Crystal; Symmetry; System; Method; Result
Ba3P4O13; P-1; at 300 K; r²SCAN; "lattice thermal conductivity 0.81 W/(m·K); isotopically pure lattice thermal conductivity 0.81 W/(m·K); lattice thermal diffusivity 0.44 mm²/s; heat-capacity-weighted anharmonic linewidth (% of frequency) 3.8"
Ni(VO)2(PO4)2·4H2O; I4/m, no. 87; at 300 K; r²SCAN+U; "lattice thermal conductivity 5.8 W/(m·K); isotopically pure lattice thermal conductivity 5.8 W/(m·K); lattice thermal diffusivity 2.4 mm²/s; heat-capacity-weighted anharmonic linewidth (% of frequency) 2.0"
Mg4P6N12Se; I-43m; at 600 K; r²SCAN; "lattice thermal conductivity 14 W/(m·K); κph with boundary scattering for 100 nm grains 6.6 W/(m·K); lattice thermal diffusivity 4.9 mm²/s"
BaB12H12; P31c, no. 159; at 300 K; r²SCAN; "phonon thermal conductivity along the a axis 1.4 W/(m·K); lattice thermal conductivity κl in the b direction 1.4 W/(m·K); LTC along the c-axis 1.7 W/(m·K)"
NASICON-type NaZr2(PO4)3; -; at 300 K; r²SCAN; "phonon thermal conductivity along the a axis 2.2 W/(m·K); lattice thermal conductivity κl in the b direction 2.2 W/(m·K); LTC along the c-axis 1.7 W/(m·K)"
Ti(SO3)2; P21/c, no. 14; at 300 K; r²SCAN+U; "phonon thermal conductivity along the a axis 2.6 W/(m·K); lattice thermal conductivity κl in the b direction 2.0 W/(m·K); LTC along the c-axis 1.3 W/(m·K)"
BaCaP4O12; P21/c, no. 14; at 300 K; r²SCAN; "phonon thermal conductivity along the a axis 1.6 W/(m·K); lattice thermal conductivity κl in the b direction 0.75 W/(m·K); LTC along the c-axis 1.0 W/(m·K)"
YScGe2O7; C2; at 300 K; r²SCAN; "phonon thermal conductivity along the a axis 3.6 W/(m·K); lattice thermal conductivity κl in the b direction 2.5 W/(m·K); LTC along the c-axis 3.3 W/(m·K)"
moganite-type AlPO4; P2/c; at 600 K; r²SCAN; "lattice thermal conductivity 2.9 W/(m·K); isotopically pure lattice thermal conductivity 2.9 W/(m·K); κph with boundary scattering for 100 nm grains 2.5 W/(m·K); lattice thermal diffusivity 1.1 mm²/s; heat-capacity-weighted anharmonic linewidth (% of frequency) 3.1"
FeS2O6; P-1; at 300 K; r²SCAN+U; "lattice thermal conductivity 2.6 W/(m·K); isotopically pure lattice thermal conductivity 2.6 W/(m·K); κph with boundary scattering for 100 nm grains 2.0 W/(m·K); lattice thermal diffusivity 1.3 mm²/s; heat-capacity-weighted anharmonic linewidth (% of frequency) 2.8"
SnO(SO4); C2/c, no. 15; at 300 K; r²SCAN; "lattice thermal conductivity 3.3 W/(m·K); isotopically pure lattice thermal conductivity 3.3 W/(m·K); κph with boundary scattering for 100 nm grains 2.7 W/(m·K); lattice thermal diffusivity 1.6 mm²/s; heat-capacity-weighted anharmonic linewidth (% of frequency) 2.9"
GeVO4; I-4, no. 82; at 300 K; r²SCAN+U; "lattice thermal conductivity 5.6 W/(m·K); isotopically pure lattice thermal conductivity 5.6 W/(m·K); κph with boundary scattering for 100 nm grains 4.4 W/(m·K); lattice thermal diffusivity 3.3 mm²/s; CV per unit volume 1.67 MJ/(m³ K); heat-capacity-weighted anharmonic linewidth (% of frequency) 2.6"
CsErP2O7; P21/c, no. 14; at 300 K; r²SCAN; "phonon thermal conductivity along the a axis 0.96 W/(m·K); lattice thermal conductivity κl in the b direction 0.87 W/(m·K); LTC along the c-axis 1.0 W/(m·K)"
Nd2Co(SO4)2(TeO3)2; P-1, no. 2; at 300 K; r²SCAN+U; "lattice thermal conductivity 2.1 W/(m·K); isotopically pure lattice thermal conductivity 2.1 W/(m·K); κph with boundary scattering for 100 nm grains 1.7 W/(m·K); lattice thermal diffusivity 1.0 mm²/s; heat-capacity-weighted anharmonic linewidth (% of frequency) 2.3"
CeH2CP2O6; C2/m, no. 12; at 600 K; r²SCAN+U; phonon thermal conductivity along the a axis 1.9 W/(m·K)
GaAl(PO4)2; C2, no. 5; at 300 K; r²SCAN; "lattice thermal conductivity 5.0 W/(m·K); isotopically pure lattice thermal conductivity 5.0 W/(m·K); κph with boundary scattering for 100 nm grains 4.0 W/(m·K); lattice thermal diffusivity 2.7 mm²/s; heat-capacity-weighted anharmonic linewidth (% of frequency) 2.5"